Computed values

a-InGaZnO4 at a low density of 5.24 g/cm³, O atom (bonded to 2 In and 1 Ga at 1.91 to 2.11 Å), quenched, defect-free, sample ID 7 / r2SCAN (remark: such values missed their lab check; a learned potential made the glass) / ¹⁷O C_Q: 5.73 MHz / quadrupolar asymmetry: 0.58